N_O in a-InGaZnO4, original O-site coordination: Ga, Zn and In at 1.84, 1.96 and 2.19 Å, respectively / DFT-HSE06 (remark: a learned potential made the glass; not checked against measurements, and a related check on crystals missed; one site in one model; includes a lasting rearrangement of the glass) / reaction energy of filling the O vacancy (negative if favourable) (from ½N2, charge 0 when empty and -1 when filled, Fermi level at the conduction band minimum): 0.15 eV / reaction energy of filling the O vacancy (negative if favourable) (from ½N2, charge +2 when empty and -1 when filled, Fermi level at the conduction band minimum): 0.80 eV